Computed values

AM05 run on monoclinic YAuH2O4 [Pm] (remark: doubtful: it includes the strain energy of another functional's geometry) finished: formation energy referenced to the Pmn21 phases of YHO2 and AuHO2 = 81.59 meV/atom